Th4Sb2AsP in P2/m
functional: r²SCAN+rVV10
states at the Fermi level per eV per atom of its element (Th 6d): 0.48
states at the Fermi level per eV per atom of its element (Th 5f): 0.24
states at the Fermi level per eV per atom of its element (Sb 5s): 0.002
states at the Fermi level per eV per atom of its element (Sb 5p): 0.083
states at the Fermi level per eV per atom of its element (As 4s): 0.003
states at the Fermi level per eV per atom of its element (As 4p): 0.048

Sr2CaUAs4 in P2/m
functional: r²SCAN+rVV10
states at the Fermi level per eV per atom of its element (Sr 4d): 0.068
states at the Fermi level per eV per atom of its element (Ca 3d): 0.047
states at the Fermi level per eV per atom of its element (U 6d): 0.025
states at the Fermi level per eV per atom of its element (U 5f): 0.96
states at the Fermi level per eV per atom of its element (As 4s): 0.001
states at the Fermi level per eV per atom of its element (As 4p): 0.19

Mg3RuZn8 in P3m1, No. 156
functional: DFT-r2SCAN
states at the Fermi level per eV per atom of its element (Ru 4d): 0.57
states at the Fermi level per eV per atom of its element (Zn 3d): 0.004

ThHg3 in P63/mmc
functional: DFT-r2SCAN
states at the Fermi level per eV per atom of its element (Th 6d): 1.00
states at the Fermi level per eV per atom of its element (Th 5f): 0.34
states at the Fermi level per eV per atom of its element (Hg 5d): 0.023

Ca2Ag2In3 in C2/m
functional: DFT-r2SCAN
states at the Fermi level per eV per atom of its element (Ca 3d): 0.43
states at the Fermi level per eV per atom of its element (Ag 4d): 0.047
states at the Fermi level per eV per atom of its element (In 5s): 0.061
states at the Fermi level per eV per atom of its element (In 5p): 0.43

La2Mg4PdPt in Amm2, No. 38
functional: DFT-r2SCAN
states at the Fermi level per eV per atom of its element (La 5d): 1.03
states at the Fermi level per eV per atom of its element (La 4f): 0.11
states at the Fermi level per eV per atom of its element (Pd 4d): 0.098
states at the Fermi level per eV per atom of its element (Pt 5d): 0.13

LaScAg2 in P4/mmm, No. 123
functional: DFT-r2SCAN
states at the Fermi level per eV per atom of its element (La 5d): 1.31
states at the Fermi level per eV per atom of its element (La 4f): 0.13
states at the Fermi level per eV per atom of its element (Sc 3d): 0.89
states at the Fermi level per eV per atom of its element (Ag 4d): 0.060

MnPd5Zn2 in I4/mmm, No. 139
functional: DFT-r2SCAN
states at the Fermi level per eV per atom of its element (Mn 3d): 0.096
states at the Fermi level per eV per atom of its element (Pd 4d): 0.13
states at the Fermi level per eV per atom of its element (Zn 3d): 0.005

Ni14RhAu in Amm2
functional: DFT-r2SCAN
states at the Fermi level per eV per atom of its element (Ni 3d): 0.91
states at the Fermi level per eV per atom of its element (Rh 4d): 0.75
states at the Fermi level per eV per atom of its element (Au 5d): 0.19

Ta2WRh9 in P4/mmm
functional: DFT-r2SCAN
states at the Fermi level per eV per atom of its element (Ta 5d): 0.15
states at the Fermi level per eV per atom of its element (W 5d): 0.25
states at the Fermi level per eV per atom of its element (Rh 4d): 0.52

Ag7CrF12 in R-3, No. 148
functional: r²SCAN+U
states at the Fermi level per eV per atom of its element (Ag 4d): 0.47
states at the Fermi level per eV per atom of its element (Cr 3d): 0.31
states at the Fermi level per eV per atom of its element (F 2p): 0.15

TiFeRuIr in F-43m
functional: DFT-r2SCAN
states at the Fermi level per eV per atom of its element (Ti 3d): 0.24
states at the Fermi level per eV per atom of its element (Fe 3d): 0.19
states at the Fermi level per eV per atom of its element (Ru 4d): 0.16
states at the Fermi level per eV per atom of its element (Ir 5d): 0.12